DFT results

| crystal | system | method | electronic density of states near the Fermi level (within about 0.4 eV) [states/eV per atom] | spin polarisation near the Fermi level [%] | total spin magnetic moment of the cell [μ_B] | maximum spin magnetic moment on a single atom [μ_B] |
|---|---|---|---|---|---|---|
| CaF2-type Al2Pt | Cr-on-Pt substitution, sublattice concentration 1/8 | SOGGA | 0.471 | -10.12 | 3.232 | 2.911 |